First-principles data

Cleavage through a sheet of Zn on Mo sites in the (100) plane of Mo (Im-3m) (2.52 Zn per nm² or 1 per 4 primitive cells of the plane, neutral cell, cut between atomic planes 1.58 Å apart) was studied in r2SCAN+rVV10 on r2SCAN geometries (remark: not checked against measurements; r2SCAN probably overstates the clean faces' magnetism), where its W_sep(with Zn) − W_sep(pure) per Zn atom for rigid cleavage equals -2.26 eV, its critical stress σ_c for rigid cleavage, estimated at the r²SCAN peak-stress opening equals 40.9 GPa and its estimated change in peak cohesive stress (σ_max − σ_max,pure)/σ_max,pure at the r2SCAN peak-traction opening equals -8.3 %.